{"compound": "wurtzite gallium nitride", "system": "Ga-site Zn next to N-site As, charge 0, spin 1/2, about Cs symmetry, nucleus: Ga with 4 N at 1.93 to 1.97 Å, 3.24 Å from the atom with the most spin", "method": "hybrid DFT (HSE06)", "remark": "the isotropic part lacks core polarization", "⁶⁹Ga isotropic hyperfine coupling [MHz]": -12.3, "b(⁶⁹Ga) (axial hf term, A∥ = a + 2b) [MHz]": 0.51}